NbInS2 (P-6m2) was studied in OFR2, where its calculated E$_{gap}$ equals 0.00 eV.